Computed values

[r2SCAN+rVV10] unsupported 12-cation-layer (101) slab cleaved from ferroelectric o-Hf₀.₅Zr₀.₅O₂ (Pca21), c as the polar axis, Hf layers alternating with Zr layers, 37 Å² surface cell with 3 H₂O added to each side and 1 H⁺ removed from the positive side and placed on the negative side (remark: not checked against measurements): cation layer 7–8 spacing change vs. bulk (layer 1 at the positive polar face) = -0.3 %, cation layer 8–9 spacing change vs. bulk (layer 1 at the positive polar face) = 0.2 %, cation layer 9–10 spacing change vs. bulk (layer 1 at the positive polar face) = -0.7 %, cation layer 10–11 spacing change vs. bulk (layer 1 at the positive polar face) = 1.2 %, cation layer 11–12 spacing change vs. bulk (layer 1 at the positive polar face) = -4.0 %
[r2SCAN+rVV10] unsupported 8-cation-layer (011) slab cleaved from ferroelectric o-ZrO₂ (Pca21), polar along c, each face carrying 2 H₂O per 38 Å² cell, with 1 H⁺ fewer on the positive face and 1 more on the negative face (remark: not checked against measurements): cation layer 7–8 spacing change vs. bulk (layer 1 at the positive polar face) = -4.6 %
[r2SCAN+rVV10] unsupported 8-cation-layer (101) slab cleaved from ferroelectric o-HfO₂ (Pca21), polar axis ∥ c, 1 O removed and 1 NH put in instead at each surface of a 36 Å² cell (remark: not checked against measurements; it may have no barrier to the lower form; only metastable): cation layer 7–8 spacing change vs. bulk (layer 1 at the positive polar face) = -14.4 %